Computed values

Compound & Space group & Case & Functional & Remark & Result \\
\hline
CoVSe4 & Cmmm & at 5 GPa & r2SCAN & - & computed band gap 0.00 eV \\
CdSiN$_{2}$ & R3m, #160 & - & PBE & - & lattice constant a 3.169 Å; lattice constant c 17.31 Å; density 5.575 g/cm³; mean distance to the nearest neighbour 1.846 Å; shortest distance from N to its first shell of neighbours 1.636 Å; longest distance from N to its first shell of neighbours 1.940 Å \\
antiferrodistortive SrTiO$_{3}$ & - & (001) in-plane biaxial strain of -0.75% & PET-OMat-S (machine-learned potential) & - & lowest optical phonon at the zone centre (negative if imaginary) -153.7 cm⁻¹ \\
Ag$_{3}$Cu$_{3}$Sn$_{2}$ & Pm, #6 & (100) in-plane biaxial strain of +1% & PBE & - & longest distance from Sn to its first shell of neighbours 3.045 Å; strain normal to the (100) plane -1.516 % \\
B2 RbI & - & - & PBEsol+SOC & doubtful & hole mass (harmonic mean over directions) 0.765 m_e \\
Ca2SnPI3 & P4/mmm & - & PET-OMat-S (machine-learned potential) & - & bulk modulus 32 GPa \\
PbZnSe$_{2}$ & R$\bar{3}$m, #166 & - & SevenNet-l3i5 (machine-learned potential) & - & lowest optical phonon at the zone centre (negative if imaginary) -64.63 cm⁻¹ \\
LaSb$_{2}$NiO$_{6}$ & R3, #146 & under 7.5 GPa & PBEsol & - & volume 12.6 Å³ per atom \\
In$_{3}$NPAs & P3m1, #156 & - & PET-MAD-S 1.6 (machine-learned potential) & - & elastic constant C44 25.85 GPa \\
Sn$_{2}$SiC & P$\bar{6}$m2, #187 & - & rev-vdW-DF2 & - & density of states within about 0.2 eV of the Fermi level 0.429 states/eV per atom; mean Fermi velocity 3.859 10⁵ m/s \\
KBiHf$_{2}$O$_{6}$ & Pmm2, #25 & uniaxial strain ε = -3% along [010] & PBE & - & energy relative to the unstrained cell 8.831 meV/atom; uniaxial stress, positive in tension -6.431 GPa \\
InAs & C2/m, #12 & in the unit cell of InSb & r2SCAN & - & density of states within about 0.2 eV of the Fermi level 0.606 states/eV per atom; mean Fermi velocity 8.963 10⁵ m/s \\